Computed values

With RPBE//r2SCAN+rVV10, we obtain for the etch step (*O)3SiF + H2O(g) → (*O)2SiF(OH) + *OH (H2O breaking the Si-O back bond; biaxially strained by -4%) on α-cristobalite SiO2(101) slab terminated by 4.9 single Si–OH groups per nm² of surface (1.50 nm² supercell) (remark: not checked against measurements) a pre-reaction adsorption energy (negative = favorable) of -0.36 eV and a ΔE_rxn from isolated reactants to product of 0.18 eV.